Computed values

hydroxylated m-HfO2(-111) with terminal and bridging OH coverages of 2.3 and 2.3 nm⁻², surface Hf atom (bonded to 6 O, and to Cl of the adsorbate; 1.9 Å below the adsorbate-free surface's top heavy atom; one of 2 alike) beside intact adsorbed SnCl4, coverage 0.76 per nm² by r²SCAN ΔSCF on r²SCAN+rVV10 geometries (remark: its lab check passed, but had no case like this; its calibration, in a metal, may not carry over; a bond of the surface opens; less sure for a transition metal in a compound) → Hf 4f7/2 core-level binding energy (CLBE, from the surface's pre-adsorption vacuum level, aligned to one measured peak) 21.33 eV